Relaxed structures from a DFT study of interstitial O near the interface of amorphous HfO2 on amorphous InGaZnO4

They can include metastable forms and reference structures, such as a clean host or a free molecule. Learned potentials proposed many of the starting structures, and made any amorphous part.

A periodic cell (Ga20Hf40In20O161Zn20, charge +2), relaxed in r2SCAN:
261
Lattice="11 0 0 0 11 0 0 0 26.3517" pbc="T T T"
O 7.847 1.012 0.035
O 5.979 8.545 0.131
In 1.718 9.332 0.211
O 5.136 0.176 0.442
Ga 0.976 4.4 0.699
O 3.401 8.248 0.695
In 9.499 2.197 0.814
O 10.437 5.648 0.935
Zn 5.27 2.092 0.972
O 4.755 5.819 0.959
O 0.1 8.061 1.12
O 6.116 6.144 1.241
O 7.716 9.794 1.545
O 6.945 4.965 1.656
Zn 6.948 7.984 1.834
In 4.698 9.673 1.778
In 9.785 9.746 1.797
O 0.802 10.376 1.814
In 1.921 1.122 1.926
O 1.947 5.515 1.909
O 0.888 2.981 2.042
Zn 7.277 0.598 2.067
O 3.713 2.225 2.217
Ga 8.995 5.506 2.269
O 8.639 7.309 2.291
O 6.663 2.381 2.368
Ga 0.606 6.796 2.391
O 9.303 0.899 2.595
O 9.195 3.692 2.602
In 3.578 6.767 2.627
Zn 2.886 3.822 2.913
O 3.162 10.533 2.883
O 5.29 7.997 2.965
Zn 5.995 3.937 3.197
O 1.849 7.908 3.165
O 5.837 10.89 3.364
O 4.444 4.874 3.603
O 10.457 5.966 3.628
Ga 1.553 9.701 3.607
Zn 4.257 0.996 3.74
In 0.077 3.887 3.82
Zn 8.186 2.465 3.887
O 10.303 9.338 3.866
O 1.179 0.674 4.108
In 9.148 7.623 4.516
In 10.163 0.399 4.624
O 1.945 4.102 4.607
O 7.649 6.029 4.56
Ga 6.817 10.43 4.822
O 3.644 6.869 4.921
In 5.819 7.285 4.88
O 6.742 3.3 5.041
O 7.352 8.725 4.964
O 8.144 0.734 5.208
O 10.121 2.686 5.189
O 3.706 1.794 5.397
O 2.058 9.49 5.442
In 3.6 4.837 5.624
Ga 7.238 4.85 5.916
In 2.005 0.652 6.112
Zn 5.368 2.176 6.145
Ga 2.975 8.06 6.125
O 5.945 0.11 6.311
O 5.612 5.652 6.343
O 9.911 7.536 6.476
O 10.94 10.755 6.503
O 4.765 8.469 6.693
Zn 0.37 8.815 6.823
Ga 10.599 3.087 6.952
Ga 7.721 0.993 7.094
O 0.054 4.796 7.428
O 8.323 4.902 7.401
O 1.821 7.447 7.391
Ga 4.873 10.148 7.472
O 0.977 1.954 7.596
O 3.253 4.516 7.623
Ga 9.738 6.123 7.601
O 6.455 2.267 7.708
O 3.135 10.719 7.703
O 9.172 2.178 7.766
Zn 5.528 6.974 7.791
O 8.445 10.595 8.046
Zn 1.709 5.637 8.143
In 10.379 0.406 8.453
O 7.195 7.271 8.697
O 0.581 9.543 8.838
In 7.785 3.479 8.945
O 5.749 10.418 9.033
Zn 1.994 2.291 9.171
Ga 4.177 4.533 9.315
O 4.498 6.439 9.301
O 10.257 6.692 9.337
In 7.554 9.198 9.267
Ga 2.367 10.002 9.262
Zn 5.485 1.39 9.459
O 3.917 2.669 9.547
O 6.085 4.474 10.037
O 3.635 8.904 9.994
O 2.38 5.406 10.131
Ga 10.886 8.354 10.095
O 2.127 0.477 10.276
O 7.165 1.956 10.279
O 10.082 0.94 10.415
O 9.021 3.977 10.584
In 6.331 6.593 10.582
Ga 3.143 7.149 10.575
O 9.259 9.052 10.612
Ga 9.63 5.7 10.788
O 1.331 2.763 10.957
O 1.385 7.911 11.085
O 6.474 8.773 11.094
Ga 4.903 9.835 11.112
O 5.043 0.66 11.31
In 8.3 0.645 11.365
Zn 0.635 0.603 11.569
In 3.372 1.832 11.573
O 8.183 6.44 11.633
Zn 6.747 3.331 11.716
Ga 1.696 4.412 11.66
O 10.987 5.214 11.923
O 4.542 6.745 11.907
O 3.502 3.915 12.124
In 9.853 3.226 12.445
In 8.575 8.443 12.565
O 0.266 9.937 12.563
O 4.203 9.393 12.778
O 7.919 2.162 12.888
Ga 4.464 5.213 12.896
Ga 1.046 8.316 12.975
O 8.065 10.498 13.03
O 10.76 1.548 13.199
O 6.197 4.529 13.163
O 2.625 0.994 13.318
O 2.006 6.673 13.447
O 10.38 7.475 13.379
Zn 5.5 8.226 13.467
O 1.176 3.907 13.592
Zn 7.771 5.796 13.736
O 7.206 7.621 13.857
Zn 10.255 10.705 13.949
O 9.379 4.589 14.001
Hf 0.214 5.713 14.136
Zn 3.265 10.306 14.143
Hf 1.418 2.107 14.455
Hf 7.42 0.955 14.619
O 4.254 5.485 14.726
O 1.841 8.832 14.744
O 5.655 2.24 15.051
Hf 2.99 7.105 15.261
O 4.709 8.188 15.313
Hf 5.688 4.219 15.382
O 8.96 10.86 15.395
O 0.664 0.297 15.517
O 8.429 2.342 15.719
O 7.348 5.207 15.72
O 6.085 10.808 15.711
O 2.876 2.592 15.832
O 1.652 5.628 15.837
O 0.087 2.779 15.93
O 10.204 5.996 15.93
O 3.341 10.708 16.049
Hf 9.202 4.242 16.204
Hf 4.522 1.235 16.492
Hf 10.001 1.135 16.567
Hf 5.852 9.01 16.744
Hf 1.31 9.713 16.693
O 7.53 8.012 16.928
O 2.413 7.824 17.137
O 10.819 8.235 17.14
O 5.383 4.264 17.32
Hf 1.776 3.331 17.463
Hf 0.619 6.387 17.452
O 10.902 4.318 17.659
O 10.48 10.579 17.832
O 5.103 7.378 17.895
O 5.862 1.44 18.01
O 8.329 4.589 17.987
Hf 6.783 6.091 18.096
Hf 9.056 8.724 18.131
O 3.48 2.243 18.239
O 9.344 1.975 18.296
O 2.26 10.22 18.341
O 5.11 9.892 18.502
O 1.038 1.948 18.647
O 2.132 5.112 18.562
O 7.971 10.374 18.557
Hf 3.557 8.464 18.969
Hf 5.234 3.192 19.093
O 8.145 7.147 19.187
Hf 9.846 3.78 19.311
O 10.621 6.077 19.35
Hf 9.671 0.42 19.623
Hf 2.555 0.811 19.632
Hf 6.322 0.218 19.7
O 5.885 5.267 19.685
O 1.688 7.726 19.692
O 9.995 8.826 19.994
O 6.85 2.474 20.131
O 4.565 1.233 20.345
Hf 1.416 5.72 20.383
O 0.504 0.134 20.609
O 8.679 4.781 20.591
O 4.292 7.574 20.636
O 2.984 9.887 20.607
O 4.158 3.814 20.712
O 0.46 3.99 20.743
O 9.7 2.185 20.753
O 8.115 0.138 20.913
Hf 9.293 6.715 20.909
Hf 0.825 9.079 21.023
O 2.28 1.951 21.353
O 5.984 9.902 21.428
Hf 4.712 5.697 21.489
Hf 7.524 3.523 21.683
Hf 0.396 2.189 21.845
O 0.207 6.986 21.793
O 7.871 7.793 21.862
O 2.594 5.915 22.01
Hf 4.142 2.267 22.219
Hf 4.182 9.214 22.21
O 6.511 5.189 22.299
Hf 7.884 9.752 22.368
O 2.095 8.649 22.616
O 10.056 9.52 22.569
O 4.02 0.212 22.815
O 6.173 2.38 22.846
O 8.981 5.692 22.921
O 4.155 4.237 23.093
O 5.077 7.399 23.108
O 8.723 2.906 23.194
O 0.647 0.799 23.461
O 0.435 3.374 23.506
Hf 1.581 6.924 23.462
Hf 7.238 6.703 23.551
O 8.52 0.12 23.97
O 7.247 8.727 24.126
O 3.316 2.158 24.266
Hf 9.774 4.38 24.281
Hf 10.418 10.399 24.333
O 6.123 0.257 24.519
Hf 7.359 1.909 24.49
O 3.921 9.285 24.504
O 0.115 6.021 24.624
Hf 4.127 0.275 24.843
O 3.027 6.28 24.846
O 5.775 5.8 24.933
O 0.613 8.621 24.885
Hf 1.228 2.063 25.014
Hf 4.056 4.279 24.987
O 8.426 6.281 25.335
Hf 4.587 7.527 25.277
O 8.377 3.47 25.588
O 5.627 3.075 25.664
Hf 7.28 10.022 25.759
O 10.757 0.84 25.899
O 10.837 3.388 25.947
Hf 10.109 7.268 25.862
O 9.29 9.261 25.857
O 2.358 3.703 25.999
Zn 6.996 4.714 25.995
O 2.373 0.421 26.08

A periodic cell (Ga20Hf40In20O161Zn20, charge +2), relaxed in r2SCAN:
261
Lattice="11 0 0 0 11 0 0 0 26.3517" pbc="T T T"
O 7.839 0.982 0.056
O 6.061 8.357 0.143
In 1.736 9.361 0.224
O 5.205 0.062 0.436
Ga 0.937 4.392 0.706
O 4.522 4.745 0.738
O 3.426 8.295 0.714
In 9.449 2.22 0.848
O 4.516 6.089 0.848
Zn 5.238 2.015 0.977
O 10.426 5.666 0.952
O 0.193 8.046 1.099
O 7.613 9.778 1.572
O 7.203 5.495 1.729
Zn 6.992 7.58 1.705
In 4.813 9.601 1.822
In 9.72 9.637 1.849
O 0.762 10.37 1.831
In 1.91 1.098 1.919
O 1.932 5.501 1.92
Zn 7.256 0.62 2.028
O 0.904 2.965 2.027
O 3.711 2.167 2.21
O 6.697 2.49 2.248
Ga 9.009 5.555 2.317
Ga 0.607 6.784 2.394
O 8.813 7.516 2.353
O 9.239 0.889 2.611
O 9.258 3.69 2.643
In 3.547 6.794 2.71
Zn 2.978 3.842 2.825
Zn 6.137 4.229 2.849
O 5.391 7.878 2.917
O 3.196 10.463 2.878
O 1.82 7.887 3.238
O 5.876 10.966 3.375
O 4.521 4.906 3.546
Ga 1.537 9.702 3.617
Zn 4.211 0.967 3.749
O 10.469 5.963 3.654
Zn 8.143 2.513 3.834
In 0.139 3.888 3.813
O 10.364 9.393 3.926
O 1.222 0.687 4.107
O 2.039 4.12 4.544
In 10.188 0.464 4.616
O 7.717 6.074 4.575
In 9.193 7.68 4.554
Ga 6.859 10.467 4.827
O 3.697 6.881 4.942
In 5.882 7.301 4.876
O 6.763 3.326 5.009
O 7.38 8.765 5.018
O 8.168 0.778 5.225
O 10.218 2.691 5.212
O 3.735 1.791 5.414
O 2.077 9.501 5.464
In 3.691 4.814 5.583
Ga 7.284 4.854 5.887
In 2.026 0.67 6.119
Zn 5.438 2.202 6.071
Ga 3.007 8.071 6.137
O 5.973 0.131 6.321
O 5.662 5.664 6.333
O 9.95 7.569 6.509
O 10.963 10.795 6.508
O 4.791 8.49 6.71
Zn 0.412 8.852 6.812
Ga 10.638 3.104 6.967
Ga 7.747 1.02 7.097
O 0.09 4.814 7.442
O 8.354 4.918 7.393
O 1.86 7.473 7.417
Ga 4.895 10.173 7.474
O 1.007 1.971 7.62
O 3.311 4.543 7.601
Ga 9.769 6.137 7.605
O 6.46 2.281 7.715
O 3.16 10.748 7.72
O 9.195 2.205 7.775
Zn 5.55 6.978 7.782
Zn 1.758 5.649 8.108
O 8.458 10.627 8.069
In 10.401 0.429 8.455
O 7.214 7.281 8.698
O 0.598 9.563 8.845
In 7.806 3.501 8.935
O 5.756 10.43 9.06
Zn 2.019 2.299 9.186
Ga 4.203 4.548 9.301
O 4.526 6.458 9.312
O 10.262 6.705 9.349
In 7.588 9.203 9.261
Ga 2.381 10.02 9.262
Zn 5.51 1.429 9.441
O 3.939 2.685 9.559
O 6.106 4.488 10.031
O 3.643 8.918 10.002
O 2.406 5.418 10.124
Ga 10.904 8.363 10.09
O 2.151 0.485 10.298
O 7.183 1.968 10.278
O 10.106 0.961 10.42
O 9.013 3.991 10.604
In 6.353 6.603 10.578
Ga 3.155 7.161 10.566
O 9.279 9.068 10.615
Ga 9.639 5.712 10.796
O 1.355 2.778 10.965
Ga 4.944 9.861 11.047
O 1.399 7.918 11.091
O 6.493 8.777 11.093
O 5.061 0.69 11.29
In 8.326 0.658 11.368
Zn 0.651 0.597 11.576
In 3.382 1.855 11.588
O 8.196 6.459 11.642
Zn 6.786 3.356 11.714
Ga 1.712 4.434 11.657
O 0.002 5.224 11.922
O 4.557 6.792 11.929
O 3.513 3.941 12.131
In 9.877 3.232 12.449
In 8.598 8.459 12.571
O 0.264 9.936 12.569
O 4.292 9.498 12.773
O 7.937 2.172 12.889
Ga 4.478 5.239 12.898
Ga 1.048 8.316 12.979
O 8.065 10.506 13.027
O 10.776 1.545 13.195
O 6.208 4.551 13.152
O 2.641 0.999 13.324
O 10.387 7.478 13.388
Zn 5.518 8.248 13.428
O 2.014 6.676 13.453
O 1.177 3.908 13.592
Zn 7.778 5.809 13.741
O 7.213 7.64 13.858
O 9.386 4.595 13.999
Zn 10.276 10.713 13.967
Hf 0.22 5.712 14.144
Zn 3.269 10.308 14.155
Hf 1.424 2.111 14.461
Hf 7.428 0.958 14.62
O 4.258 5.487 14.729
O 1.862 8.844 14.732
O 5.661 2.24 15.038
Hf 2.993 7.101 15.268
O 4.72 8.193 15.263
Hf 5.692 4.217 15.377
O 8.973 10.87 15.397
O 0.673 0.298 15.526
O 8.43 2.345 15.729
O 7.348 5.212 15.709
O 6.095 10.811 15.709
O 2.878 2.6 15.83
O 1.647 5.63 15.837
O 0.087 2.781 15.925
O 10.2 6 15.93
O 3.362 10.701 16.062
Hf 9.199 4.246 16.204
Hf 4.522 1.246 16.49
Hf 10.007 1.141 16.585
Hf 5.837 9.018 16.739
Hf 1.301 9.707 16.704
O 7.514 8.03 16.931
O 2.404 7.829 17.131
O 10.81 8.237 17.141
O 5.379 4.242 17.308
Hf 1.77 3.332 17.466
Hf 0.607 6.386 17.46
O 10.888 4.314 17.656
O 10.468 10.578 17.841
O 5.072 7.373 17.857
O 5.846 1.422 18.013
O 8.314 4.596 17.979
Hf 6.777 6.088 18.102
Hf 9.048 8.729 18.144
O 3.47 2.241 18.238
O 9.336 1.977 18.312
O 2.254 10.214 18.344
O 5.114 9.869 18.516
O 1.027 1.933 18.622
O 2.115 5.118 18.557
O 7.965 10.38 18.574
Hf 3.539 8.462 18.988
Hf 5.227 3.185 19.094
O 8.123 7.149 19.19
Hf 9.831 3.787 19.318
O 10.596 6.074 19.344
Hf 9.647 0.42 19.642
Hf 2.536 0.806 19.637
Hf 6.308 0.205 19.729
O 5.863 5.266 19.667
O 1.666 7.727 19.691
O 9.981 8.824 19.998
O 6.837 2.461 20.13
O 4.544 1.222 20.341
Hf 1.397 5.722 20.387
O 0.481 0.131 20.609
O 8.649 4.775 20.584
O 4.279 7.567 20.642
O 2.969 9.883 20.617
O 4.131 3.806 20.689
O 0.446 3.983 20.728
O 9.659 2.198 20.783
O 8.099 0.133 20.933
Hf 9.268 6.705 20.922
Hf 0.801 9.075 21.047
O 2.252 1.949 21.344
O 5.967 9.892 21.439
Hf 4.701 5.674 21.502
Hf 7.532 3.486 21.701
O 0.187 6.977 21.785
Hf 0.37 2.194 21.863
O 7.856 7.788 21.869
O 2.577 5.897 22.002
Hf 4.117 2.273 22.204
Hf 4.169 9.199 22.235
O 6.51 5.163 22.282
Hf 7.872 9.749 22.402
O 2.092 8.627 22.621
O 10.047 9.508 22.579
O 4.002 0.202 22.822
O 6.151 2.34 22.813
O 8.957 5.67 22.913
O 4.179 4.235 23.07
O 5.077 7.357 23.119
O 8.666 2.901 23.271
O 0.609 0.788 23.454
O 0.359 3.368 23.518
Hf 1.573 6.897 23.471
Hf 7.213 6.682 23.556
O 8.508 0.092 24
O 7.252 8.697 24.136
O 3.231 2.156 24.208
Hf 9.69 4.392 24.334
Hf 10.39 10.399 24.359
O 6.13 0.188 24.494
Hf 7.262 1.928 24.542
O 3.953 9.281 24.526
O 0.1 6.005 24.622
Hf 4.14 0.286 24.838
O 3.001 6.249 24.814
O 0.61 8.626 24.889
Hf 1.161 2.059 25.012
Hf 4.025 4.126 24.99
O 5.8 5.749 24.981
O 8.46 6.302 25.317
Hf 4.558 7.462 25.296
O 5.502 2.759 25.542
O 8.225 3.533 25.652
Hf 7.248 9.972 25.781
O 10.739 0.838 25.908
Hf 10.155 7.285 25.866
O 9.279 9.245 25.913
O 10.75 3.392 25.966
O 2.261 3.675 25.95
O 2.385 0.439 26.09
Zn 7.079 4.986 26.228

A periodic cell (Ga20Hf40In20O161Zn20), relaxed in r2SCAN:
261
Lattice="11 0 0 0 11 0 0 0 26.3517" pbc="T T T"
O 7.851 1.006 0.031
O 6.075 8.376 0.11
In 1.768 9.361 0.201
O 5.234 0.042 0.442
Ga 0.886 4.373 0.722
O 4.869 4.618 0.656
O 4.468 6.033 0.747
O 3.439 8.277 0.73
In 9.461 2.191 0.868
Zn 5.226 1.979 0.992
O 10.414 5.659 0.961
O 0.244 8.016 1.084
O 7.639 9.766 1.559
O 7.264 5.569 1.711
Zn 7.03 7.624 1.686
In 4.827 9.593 1.833
O 0.768 10.341 1.817
In 1.898 1.078 1.917
In 9.728 9.621 1.861
O 0.822 2.909 2.004
O 1.896 5.429 1.96
Zn 7.274 0.61 2.053
O 3.687 2.152 2.222
O 6.652 2.493 2.27
Ga 9.017 5.565 2.35
Ga 0.616 6.772 2.41
O 8.87 7.537 2.388
Zn 6.008 4.298 2.499
O 9.262 0.869 2.603
In 3.574 6.748 2.581
O 9.239 3.687 2.665
Zn 2.967 3.817 2.848
O 5.406 7.853 2.886
O 3.193 10.449 2.872
O 1.859 7.859 3.225
O 5.863 10.935 3.393
O 4.523 4.894 3.51
Ga 1.539 9.673 3.606
O 10.492 5.943 3.678
Zn 4.209 0.947 3.757
Zn 8.025 2.587 3.798
In 0.138 3.867 3.813
O 10.404 9.392 3.944
O 1.227 0.674 4.1
In 10.186 0.484 4.601
O 2.039 4.06 4.57
O 7.753 6.049 4.588
In 9.207 7.682 4.561
In 5.893 7.253 4.825
Ga 6.859 10.442 4.834
O 3.713 6.86 4.908
O 7.374 8.735 5.021
O 8.178 0.737 5.229
O 10.255 2.674 5.233
O 6.816 3.243 5.166
O 3.737 1.76 5.431
O 2.076 9.482 5.46
In 3.708 4.807 5.552
Ga 7.298 4.835 5.895
In 2.019 0.66 6.113
Zn 5.424 2.18 6.118
Ga 3.019 8.045 6.1
O 5.978 0.116 6.327
O 5.672 5.655 6.319
O 9.964 7.569 6.517
O 10.97 10.796 6.506
O 4.787 8.483 6.695
Zn 0.433 8.852 6.796
Ga 10.653 3.097 6.977
Ga 7.75 1.022 7.084
O 8.355 4.929 7.42
O 1.874 7.456 7.394
O 0.099 4.809 7.452
Ga 4.891 10.159 7.47
O 1.013 1.96 7.641
O 3.328 4.522 7.578
Ga 9.778 6.133 7.607
O 3.157 10.74 7.72
O 6.459 2.244 7.761
O 9.201 2.204 7.779
Zn 5.557 6.982 7.755
Zn 1.782 5.635 8.081
O 8.461 10.632 8.076
In 10.404 0.423 8.452
O 7.206 7.292 8.698
O 0.609 9.557 8.846
In 7.805 3.487 8.939
O 5.75 10.409 9.053
Zn 2.034 2.289 9.197
Ga 4.217 4.54 9.278
O 4.521 6.452 9.277
In 7.571 9.215 9.264
Ga 2.393 10.013 9.265
O 10.264 6.706 9.35
Zn 5.518 1.396 9.458
O 3.942 2.687 9.573
O 6.108 4.49 10.024
O 3.648 8.909 10.011
O 2.412 5.4 10.116
Ga 10.905 8.361 10.088
O 2.167 0.476 10.306
O 7.191 1.974 10.306
O 10.11 0.944 10.424
O 9.041 3.981 10.594
In 6.342 6.607 10.567
Ga 3.158 7.147 10.552
O 9.279 9.063 10.615
Ga 9.646 5.706 10.79
O 1.344 2.763 10.974
O 1.399 7.907 11.086
O 6.5 8.782 11.103
Ga 4.928 9.844 11.111
O 5.072 0.671 11.318
In 8.328 0.652 11.375
Zn 0.661 0.603 11.576
In 3.404 1.841 11.593
Ga 1.714 4.421 11.649
O 8.193 6.442 11.63
Zn 6.773 3.336 11.721
O 0.013 5.23 11.918
O 4.551 6.752 11.891
O 3.498 3.92 12.161
In 9.887 3.228 12.443
In 8.581 8.447 12.558
O 0.287 9.943 12.575
O 4.233 9.413 12.789
O 7.946 2.166 12.906
Ga 4.472 5.232 12.892
Ga 1.058 8.317 12.974
O 8.086 10.501 13.04
O 6.197 4.532 13.148
O 10.778 1.543 13.202
O 2.648 1.001 13.334
O 10.39 7.481 13.375
O 2.016 6.681 13.457
Zn 5.517 8.247 13.492
O 1.168 3.907 13.595
Zn 7.776 5.791 13.718
O 7.217 7.618 13.851
O 9.391 4.594 13.988
Zn 10.273 10.708 13.964
Hf 0.224 5.717 14.138
Zn 3.281 10.307 14.162
Hf 1.428 2.111 14.463
Hf 7.434 0.963 14.632
O 4.265 5.51 14.722
O 1.85 8.843 14.75
O 5.663 2.25 15.05
Hf 2.99 7.118 15.28
O 4.706 8.207 15.326
Hf 5.683 4.228 15.384
O 8.98 10.878 15.406
O 0.677 0.307 15.53
O 8.436 2.35 15.734
O 7.35 5.201 15.684
O 6.095 10.819 15.717
O 2.882 2.617 15.831
O 1.648 5.635 15.84
O 0.092 2.793 15.925
O 10.2 6.008 15.921
O 3.357 10.719 16.066
Hf 9.195 4.258 16.2
Hf 4.521 1.26 16.502
Hf 10.015 1.154 16.59
Hf 1.299 9.714 16.714
Hf 5.832 9.036 16.778
O 7.509 8.04 16.929
O 2.397 7.834 17.145
O 10.802 8.246 17.137
O 5.376 4.264 17.316
Hf 1.764 3.346 17.465
Hf 0.601 6.397 17.46
O 10.88 4.325 17.657
O 10.466 10.586 17.837
O 5.083 7.393 17.909
O 5.841 1.447 18.018
O 8.306 4.608 17.968
Hf 6.754 6.105 18.129
Hf 9.039 8.741 18.142
O 3.462 2.265 18.243
O 9.328 1.98 18.31
O 2.248 10.229 18.351
O 5.097 9.902 18.535
O 1.02 1.937 18.604
O 2.106 5.131 18.559
O 7.949 10.387 18.567
Hf 3.539 8.48 19.02
Hf 5.213 3.204 19.112
O 8.117 7.165 19.191
Hf 9.818 3.792 19.316
O 10.586 6.099 19.334
Hf 9.647 0.421 19.644
Hf 2.533 0.82 19.65
Hf 6.298 0.233 19.742
O 5.851 5.276 19.684
O 1.662 7.748 19.701
O 9.976 8.863 19.986
O 6.835 2.487 20.126
O 4.538 1.256 20.348
Hf 1.385 5.745 20.39
O 0.485 0.147 20.603
O 8.637 4.785 20.569
O 2.971 9.913 20.631
O 4.123 3.834 20.716
O 0.431 4.005 20.719
O 4.264 7.581 20.663
O 9.666 2.202 20.772
O 8.095 0.15 20.925
Hf 9.257 6.713 20.925
Hf 0.787 9.097 21.06
O 2.24 1.978 21.338
Hf 4.681 5.702 21.541
O 5.958 9.924 21.452
Hf 7.509 3.518 21.71
O 0.174 6.991 21.775
O 7.854 7.818 21.847
Hf 0.359 2.219 21.871
O 2.56 5.901 22.005
Hf 4.099 2.316 22.232
O 6.503 5.193 22.276
Hf 4.158 9.237 22.285
Hf 7.861 9.771 22.405
O 2.09 8.644 22.619
O 10.07 9.516 22.562
O 4.006 0.246 22.848
O 6.141 2.35 22.797
O 8.947 5.683 22.89
O 4.192 4.254 23.125
O 5.076 7.415 23.118
O 8.66 2.913 23.254
O 0.602 0.803 23.442
O 0.335 3.386 23.52
Hf 1.557 6.914 23.483
Hf 7.215 6.714 23.561
O 8.543 0.122 23.971
O 7.321 8.706 24.134
O 3.155 2.189 24.189
Hf 9.638 4.415 24.346
Hf 10.396 10.404 24.354
O 6.164 0.139 24.461
Hf 7.26 1.912 24.532
O 0.088 6.004 24.617
O 3.949 9.323 24.562
O 2.976 6.269 24.773
Hf 4.178 0.363 24.863
O 5.822 5.816 24.916
O 0.625 8.617 24.877
Hf 1.143 2.075 25.003
Hf 3.996 4.137 25.062
O 8.481 6.299 25.299
Hf 4.556 7.455 25.328
O 5.375 2.564 25.478
O 8.133 3.562 25.61
Hf 7.264 9.975 25.798
O 10.759 0.823 25.904
Hf 10.167 7.287 25.872
O 9.306 9.246 25.906
O 10.691 3.389 25.957
O 2.222 3.692 25.967
O 2.405 0.455 26.101
Zn 7.018 5.028 26.227
